DFT results

crystal  space group  case  theory  remark  result
W₃Se₂S₄  #189  -  r2SCAN+rVV10 with independent particles and HSE06's gap, where absorption reaches 1 per μm  by direct transitions alone, 0.42 eV above the indirect gap  absorption onset (α = 1 μm⁻¹) 2.26 eV
K₃NaB₃N₃  #143  -  DFT (r2SCAN)  -  theoretical density 1.13 g/cm^3; energy above the convex hull of competing phases 49 meV per atom; atomisation energy per atom 4.44 eV atom⁻¹; electronic density of states at the Fermi level N(E_F) 0.27 per eV per atom
Sr₂Mg₄Si₃  #189  -  DFT (r2SCAN)  -  E_f -0.4 eV atom⁻¹
TlCuI₂  #140  -  DFT (r2SCAN)  -  electronic contribution to the dielectric constant 6.86
NbNiB₂  #62  -  PBEsol, at 300 K with vibrations  -  atomic volume at 300 K with phonon contributions (PBEsol) 9.54 Å³ per atom
Nb₄NiSn₂Si  #140  -  DFT (r2SCAN)  -  volume 17 Å³ per atom
BaPdBi  #187  -  r2SCAN+rVV10  -  theoretical density 8.06 g/cm^3; energy above the convex hull of competing phases -5 meV per atom; atomisation energy per atom 3.92 eV atom⁻¹; electronic density of states at the Fermi level N(E_F) 0.69 per eV per atom
ReGaSi  P4/nmm  -  r2SCAN+rVV10  -  magnetic moment 0.0 μB/atom
K₂Ti(OH)₆  #148  -  DFT (r2SCAN)  without LO-TO splitting  ω_max(Γ) 3502 cm-1
Cs₄PtAu₃  #12  wavelength: 1064, thickness: 10  PBEsol, from the optical spectrum  -  Drude plasma energy ħω_p 3.08 eV
LiMgHgCd  F-43m  -  DFT (r2SCAN)  -  E_f -0.2 eV atom⁻¹
LuYC₂Br₂  #8  -  r2SCAN+rVV10  -  magnetic moment 0.0 μB/atom
CuSi₂P₃  #9  -  DFT (r2SCAN)  -  theoretical density 3.30 g/cm^3; atomisation energy per atom 4.18 eV atom⁻¹
KNbB₂O₆  #31  -  DFT (r2SCAN)  without LO-TO splitting  ω_max(Γ) 1507 cm-1
K₄ZrTe₃Se  #62  -  DFT (r2SCAN)  -  theoretical density 3.23 g/cm^3; energy above the convex hull of competing phases 11 meV per atom; atomisation energy per atom 3.37 eV atom⁻¹
ThCl₂  #166  -  r2SCAN+rVV10  -  E_f -2.1 eV atom⁻¹